Calculated properties

compound, case, theory, remark, result
a 4-atom Nb cluster on bare wurtzite ZnO(10-10), lowest flat-lying form, r2SCAN+rVV10, the flat form isn't level, "smallest Nb-Nb separation within the cluster 2.43 Å; nearest-neighbour distance to surface O 1.94 Å; total Bader charge of the cluster 2.31 e; net spin magnetisation of the cluster by Hirshfeld partitioning 1.7 μB; cluster–support adhesion energy, E_adh (gas-phase cluster fixed in the adsorbed geometry as reference, positive for binding) 10.97 eV"
"a 3-atom Nb cluster on TiN(111), with a full layer of O in the places of the next N", lowest flat-lying form, r2SCAN+rVV10, an idealized termination, "smallest Nb-Nb separation within the cluster 2.69 Å; nearest-neighbour distance to surface O 2.04 Å; total Bader charge of the cluster 2.99 e; net spin magnetisation of the cluster by Hirshfeld partitioning 0.0 μB; cluster–support adhesion energy, E_adh (gas-phase cluster fixed in the adsorbed geometry as reference, positive for binding) 8.57 eV"
a 5-atom Nb cluster on bare GaAs(110), lowest flat-lying form, r2SCAN+rVV10, the flat form isn't level, "smallest Nb-Nb separation within the cluster 2.56 Å; nearest-neighbour distance to surface As 2.57 Å; total Bader charge of the cluster 3.16 e; net spin magnetisation of the cluster by Hirshfeld partitioning 2.5 μB; cluster–support adhesion energy, E_adh (gas-phase cluster fixed in the adsorbed geometry as reference, positive for binding) 13.77 eV"